First-principles data

PBEsol + Landauer transport run on Ru substituting for Si at the (113) twin boundary in C54 TiSi2, 1.4 solute atoms per nm², with a the shortest axis and c the longest (remark: the same calculation in r2SCAN missed its lab check on pure metals' clean boundaries; the solute changed the boundary's structure; may not be converged) finished: segregation-induced change in GB specific resistance = 0.22 fΩ m², areal resistance = 1.88 fΩ m², electron reflection coefficient R (mean) = 53.0 %, ballistic Landauer conductance per unit area = 0.2820 ×10¹⁵ S/m²
r²SCAN run on Ga-site-doped GaP (F-43m) with 7.7×10²⁰ Zn atoms per cm³ (3.12% of that sublattice), neutral dopants in a periodic supercell, undoped r2SCAN lattice parameters (remark: not checked against measurements) finished: Δ(E_V − E_F) due to SOC for the undoped host with rigid bands at the same hole concentration p = 0.026 eV
HSE06 run on Si vacancy near the interface of HfO₂/SiO₂ on (110)-oriented Si, in Si, d = 2.8 Å from interface 1 (top Si(110) face/SiO₂), site CN = 4 (Si) (remark: one site in one model; includes a wider rearrangement of the stack; this method missed its lab check) finished: defect effective U parameter centered on charge state 0 = 1.73 eV
RPBE//r2SCAN+rVV10 run on (10-10) face of β-Si₃N₄ (4.5 NH₂ + 4.5 NH per nm²) after adsorption of 3.0 HCl per nm², 1.32 nm^2 surface supercell finished: vacuum level shift relative to the unmodified surface, referenced to the electrostatic potential deep in the slab = 1.45 eV
LDA run on rock-salt GaN co-doped with 4.17 at.% Be and 4.17 at.% Si (cation basis), cell and ions relaxed to zero stress, single Ga₄₄Be₂Si₂N₄₈ SQS cell (remark: not checked against measurements) finished: cell length a = 4.168 angstrom
PBEsol on r2SCAN geometries run on TiC (#225), Sn dissolved, chemical-potential range limited by precipitation of the pure elements or by vacancies forming spontaneously, without other compounds as competing phases (remark: the same calculation in r2SCAN missed its lab check) finished: activation energy for C-vacancy-mediated diffusion at equilibrium under Ti-rich conditions, referenced to the most stable site = 3.07 eV, equilibrium activation energy Q for diffusion via C vacancies in the C-rich limit, measured from its lowest-energy site = 5.08 eV
r²SCAN run on cobalt at the coherent Ir(111)//Ru(0001) interphase boundary, one impurity atom per 0.77 nm², near-coincidence match of 1:1 surface cells, in-plane rotation 0°, misfit accommodated by straining the ruthenium 0.5% and 0.5% (remark: this method missed its lab check; an idealized interface, with no sites tried inside the Ru; the conductor would break within itself first) finished: effect of solute on work of separation, per solute atom, Rice-Wang (positive = cohesion-enhancing, negative = embrittling), Ir-side fracture surface carrying the solute = -0.33 eV, W_sep(segregated) − W_sep(clean), solute on the Ir free surface = -0.07 J/m2
PBEsol on r2SCAN geometries run on IrAl (#221), Cd diffusion by exchange with a vacancy, replacing iridium, with an iridium-site vacancy as its partner (remark: not checked against measurements; an upper bound; activation energies built on it missed their lab check) finished: migration energy for three-dimensional diffusion = 4.64 eV, energy of the highest solute–vacancy exchange transition state above the lowest-energy solute–vacancy pair = 1.24 eV
PW6B95-D3(BJ)//ωB97X-D3(BJ) run on product complex of the gas-phase oxygen transfer IrCp + N2O → IrOCp + N2, S = 1 (remark: not checked against measurements; strong spin-orbit coupling is left out) finished: relative enthalpy at 298 K (vs. separated reactants) = -353.9 kJ/mol
rev-vdW-DF2//r2SCAN+rVV10 run on β-phase ZrF₄(100) with a single added ZrF₄ unit, reaction Zr(NH2)3* + F* → ZrF(NH2)3(g) at the added Zr atom (originally bonded to 6 F), 1.54 nm^2 surface supercell (remark: not checked against measurements; a state may be metastable) finished: energy to desorb the etch product = 2.84 eV
r²SCAN run on amorphous In-Ga oxide (In:Ga = 2:1), In atom (with a share of the trapped electrons; neighbours O at 2.13, 2.16, 2.19, 2.35 and 2.37 Å; nearest metal In at 3.14 Å; 1.92 Å from the defect) at an O vacancy (charge 0; the missing O was bonded to 4 In; nearest metals In at 1.7 Å, In at 1.9 Å, In at 2.3 Å, In at 2.4 Å and Ga at 3.5 Å) (remark: not checked against measurements; a learned potential made the glass; it may ionize in a larger cell; with the core hole its sign may differ) finished: initial-state ΔBE(In 1s) vs. the In mean in the defect-free film = 0.26 eV, initial-state In 1s core-level binding energy shift relative to the same atom in the defect-free structure = 0.33 eV
r2SCAN+rVV10 run on clean Cu(100), surface Cu atom (bonded to 8 Cu, and to B and Cl of the adsorbate; 0.1 Å above the adsorbate-free surface's top heavy atom; one of 2 alike) beside intact adsorbed BCl3, adsorbed at an areal density of 0.99/nm² finished: smallest bonded Cu–Cu distance = 2.46 angstrom, maximum Cu–Cu bond length = 2.59 angstrom, r(Cu_surf–B_ads) = 2.17 angstrom, r(Cu_surf–Cl_ads) = 2.51 angstrom
HSE06 ΔSCF on r2SCAN geometries run on amorphous In-Ga-Zn-O (In:Ga:Zn = 1:2:1), Ga atom (neighbours O at 1.86, 1.87 and 1.90 Å; H at 1.56 Å; nearest metal Ga at 2.99 Å; 1.56 Å from the defect) at interstitial H (charge -1; as H on metal; nearest metals Ga at 1.6 Å, Zn at 2.2 Å, Zn at 2.6 Å, Ga at 3.1 Å and Ga at 3.2 Å) (remark: not checked against measurements; a learned potential made the glass; usually not the lowest form at this charge; includes a lasting rearrangement of the glass; without the cell's charged background, about 0.2 eV higher per unit of positive charge) finished: core-electron binding energy shift ΔCEBE of Ga 2p from the Ga mean in the defect-free film = -0.21 eV
ωB97M-V/SMD//B3LYP-D4 run on aqueous cleavage of the Si-Si bond of SiH(NH2)2-SiH3 (a cluster model of silicon-rich nitride) by F⁻, associative attack at 1 molar etchant, with 3 more water molecules included explicitly (remark: this method missed its lab check) finished: ΔE‡_elec(gas) contribution to ΔG‡ (25 °C) = -44.2 kJ/mol, continuum solvation contribution to the Gibbs energy of activation at 25 °C = 52.7 kJ/mol, zero-point vibrational energy (ZPVE) contribution to the Gibbs energy of activation at 25 °C = -6.8 kJ/mol, ΔH‡_thermal (25 °C, excl. ZPE) = -2.3 kJ/mol, entropic contribution (−TΔS‡) to the Gibbs free energy of activation at 25 °C = 57.4 kJ/mol
RPBE//r2SCAN+rVV10 run on molybdenum (211) surface, bare before adsorption, with 1.0 × 10¹⁴ N atoms/cm² adsorbed, reaction NH3(g) → N(surface) + 3/2 H2(g), 0.97 nm^2 surface supercell (remark: r2SCAN+rVV10 missed its lab check; r2SCAN+rVV10's magnetism here may be an artefact) finished: average ΔE of reaction over the coverage range from zero to the present coverage = -0.22 eV
HSE06 run on HfO₂ (#29), Ti incorporated on the Hf sublattice paired with N incorporated on the O sublattice (TiHf–NO), charge 0, spin 1/2, on the O site with 3 Hf at a mean 2.10 Å, about C1 symmetry, nucleus: O with 2 Hf at 2.04 to 2.14 Å and 1 Ti at 2.07 Å, 2.61 Å from the atom with the most spin (remark: this charge is never the stable one; the electron may be partly the host's own) finished: ¹⁷O principal hyperfine coupling constant (smallest in magnitude) = -2.50 MHz, principal component of A(¹⁷O) with the second-largest magnitude = -2.84 MHz, oxygen-17 hyperfine interaction tensor eigenvalue farthest from zero = -21.3 MHz, core contribution to the ¹⁷O Fermi contact term = 4.98 MHz
transition-state theory with Eckart tunneling on PBE0-D3(BJ)//ωB97X-D3(BJ) run on gas-phase protolysis Sc(MeCp)3 + CH3OH → Sc(CH3O)(MeCp)2 + MeCpH, MeCpH: 1-methylcyclopentadiene (remark: the same calculation in ωB97M-V missed its lab check on rates; overstated, as the saddle lies below the reactants) finished: log10 k at 100 °C (high-pressure limit, k in cm³ molecule⁻¹ s⁻¹) = -10.6, log10 k at 200 °C (high-pressure limit, k in cm³ molecule⁻¹ s⁻¹) = -11.5, log10 k at 300 °C (high-pressure limit, k in cm³ molecule⁻¹ s⁻¹) = -12.0, log10 k at 400 °C (high-pressure limit, k in cm³ molecule⁻¹ s⁻¹) = -12.3
one-shot HSE06 on r2SCAN+rVV10 orbitals and geometries run on a free-standing (111) film of 6 cation layers cut from polar orthorhombic (Pca21) HfO2, polar axis c, 1×2 cell, with 2 × (OH⁻ added on the positive face and H⁺ added on the negative face), doped with 2 Y for Hf and 1 O vacancy per 90 Å² cell, dopants in the outermost cation layer at the polarization's negative face (remark: not checked against measurements; sensitive to the arrangement of H; the k-mesh can miss a band edge) finished: ionization energy at the positive polar face = 7.27 eV, ionization energy of the negative polar surface = 6.43 eV, E_vac − E_CBM at the positive polar face = 1.89 eV, electron affinity of the negative polar surface = 1.05 eV, theoretical band gap E_g (counting any surface states) = 5.4 eV
r²SCAN run on wurtzite BeO (P63mc), B on Be's site, net spin 1 μB at charge -2 and 0 μB at charge -3, in a metastable form at charge -3 (remark: it has rearranged away from the named sites; one charge is never the lowest (negative U)) finished: configuration coordinate displacement ΔQ for the -2/-3 transition = 2.24 amu^½ Å, maximum ionic displacement between the -2 and -3 charge states = 0.28 angstrom
HISS run on interstitial O near the interface of SiO2 on Si0.5Ge0.5(001) strained to Si, 0.9 Å into the Si0.5Ge0.5 from interface 2, bonded to 2 Si at charge 0, bonded to 2 Si at charge -2 (remark: one site in one model; shallow levels aren't counted; the defect moves or rebonds away from this site) finished: charge state with the lowest formation energy at every Fermi level in the Si₀.₅Ge₀.₅ gap = 0.00 e
GGA-PBEsol run on ZrAl₃ (#139), DO₂₃, stretched along [001] with transverse and shear stresses relaxed (remark: not checked against measurements; in r2SCAN an instability sets in before the peak) finished: engineering strain at the peak of the tensile stress–strain curve = 18.8 %
ωB97M-V/C-PCM//B3LYP-D4 run on OH⁻-induced cleavage of the Si-C bond of SiF₃-C₂H₅ in water (cluster model of an as-deposited or plasma-treated low-k film), associative attack at 1 molar etchant, with 3 more water molecules included explicitly (remark: this method missed its lab check) finished: ΔG(separated reactants → reactant complex) at 25 °C = 38.9 kJ/mol, Gibbs free energy difference ΔG at 25 °C of transition state 1 (Si-O formation accompanied by H transfer) with respect to the sum of the isolated reactants = 39.0 kJ/mol, relative Gibbs energy of the intermediate adduct (25 °C, separated reactants taken as zero) = -50.3 kJ/mol, ΔG‡_TS2 vs. infinitely separated reactants, Si-O formation, Si-C scission and H transfer, 25 °C = 88.9 kJ/mol, Gibbs free energy change from the separated reactants to the product complex at 25 °C = -155.1 kJ/mol
PBEsol ΔSCF on r2SCAN+rVV10 geometries run on 0.25 ML O(fcc)/Ir(111)-(2×2), F atom (bonded to Si, and to Ir of the surface) of intact adsorbed SiMe3F, adsorbed at an areal density of 0.98/nm² (remark: its lab check passed, but had no case like this) finished: F 1s core-level binding energy relative to E_F (calibrated against one experimental peak) = 685.40 eV
r²SCAN run on Ni₂Si (#62), isostructural with Co₂Si, axes chosen so that b < a < c, pulled parallel to [100], only the axial stress nonzero finished: tensile Cauchy stress σ at a strain of 6.6% = 4.74 GPa, tensile Cauchy stress σ at a strain of 6.9% = 4.68 GPa, tensile Cauchy stress σ at a strain of 7.2% = 4.57 GPa, tensile Cauchy stress σ at a strain of 7.5% = 4.46 GPa, tensile Cauchy stress σ at a strain of 10% = 3.57 GPa
ωB97X-D3(BJ) run on transition state of the gas-phase ligand exchange SiBr4 + Al(N(CH3)2)3 → SiBr3N(CH3)2 + Al(N(CH3)2)2Br, S = 0 pathway finished: incipient Al–Br bond distance = 2.70 angstrom, Mayer bond order (MBO) of the Al–Br bond being formed = 0.32
DD-PBE0 on HSE06 geometries run on hexagonal BN, N-on-B antisite defect (NB), at the measured lattice, charge -1, spin 1/2, about Cs symmetry, nucleus: B with 3 N at 1.42 to 1.45 Å, 5.25 Å from the atom with the most spin, mean of 2 alike (remark: a lower, rearranged state exists) finished: ¹¹B Fermi contact term A_iso = 0.83 MHz, ¹¹B anisotropic hyperfine constant b (A∥ = a + 2b) = 0.24 MHz, nuclear quadrupole coupling constant of ¹¹B = 3.72 MHz, local spin population from Voronoi analysis = 0.002 electrons
LC-ωPBE-D3(BJ)/SMD//B3LYP-D4 run on the aqueous cleavage of the Sn-O bond of Sn(OH)3-OSn(OH)2CH3 (a cluster model of a tin-oxo resist) by H2O2 (keeping its O-O bond), 3 further explicit waters, etchant at 1 mol/L, a path on which the metal first binds the new group (remark: this method missed its lab check; includes the metal's uptake of water; the metal may hold too few waters; forms with a further bridge, which can be much lower, were left out) finished: ΔG(separated reactants → reactant complex) at 25 °C = -46.8 kJ/mol, Gibbs free energy of the first transition state (Sn-O bond formation) relative to the separated reactants at 25 °C = -16.3 kJ/mol, ΔG of the first intermediate (bond unbroken, new non-aqua ligand on the metal) vs. separated reactants at 25 °C = -39.6 kJ/mol, relative free energy of the bond-intact second intermediate bearing a new non-aqua ligand on the metal (25 °C, sum of isolated reactants set to zero) = -39.7 kJ/mol, G_rel of the 3rd TS (Sn-O bond-breaking step, T = 25 °C, zero at isolated reactants) = 0.3 kJ/mol, Gibbs free energy change from the separated reactants to the product complex at 25 °C = -25.8 kJ/mol
DLPNO-CCSD(T)/CBS//B3LYP-D4 plus ωB97M-V/SMD solvation run on HF₂⁻-induced splitting of SiH₂(GeH₃)-GeH₃ (SiGe model cluster) at its Si–Ge bond under aqueous conditions, no extra explicit waters, [etchant] = 1 mol/L, by an associative mechanism (remark: this method missed its lab check; the change with temperature is unreliable; with so few waters the barrier may be far off; ωB97M-V's barriers for Ge and SiGe are far above those from measured etch rates) finished: log10(k_Eyring/s⁻¹) per bond at 80 °C with 1 mol/L etchant = 2.7
HISS run on dangling bond on oxygen bridging two hafnium atoms, with hydrogen introduced, near the interface of an amorphous HfO₂ film on a single layer of WS₂, z = 1.2 Å into amorphous HfO₂, with z = 0 at interface 2 (remark: one site in one model; a lower structure may be missing; not checked against measurements) finished: reaction energy for passivation exchanging atoms with gas-phase H₂, Fermi level at mid-gap of monolayer WS₂, exothermic negative = -1.72 eV
ωB97M-V//ωB97X-D3(BJ) run on metathesis reaction GaF₃ + GeH₄ → GaHF₂ + GeH₃F in the gas phase (remark: not checked against measurements) finished: H(products) − H(reactants) at 298 K = -3.9 kJ/mol, reaction Gibbs free energy (T = 100 °C, p = 1 bar) = -11.4 kJ/mol, reaction Gibbs free energy (T = 200 °C, p = 1 bar) = -13.4 kJ/mol, reaction Gibbs free energy (T = 300 °C, p = 1 bar) = -15.5 kJ/mol, reaction Gibbs free energy (T = 400 °C, p = 1 bar) = -17.6 kJ/mol
HISS run on bixbyite Sc₂O₃, N incorporated on the O sublattice (NO), spin state with total moment 0 μB for defect charge +1 and 1 μB for defect charge 0 (remark: this method missed its lab check) finished: (1+/0) charge transition level above the VBM = 2.29 eV, (1+/0) charge transition level below the CBM = 4.37 eV
PBE0-D3(BJ)//ωB97X-D3(BJ) run on prereaction complex for gas-phase formation of Ti(OH)₃I and HI from Ti(OH)₂I₂ and H₂O by protonolysis, singlet state (remark: not checked against measurements) finished: relative enthalpy at 298 K (vs. separated reactants) = -41.3 kJ/mol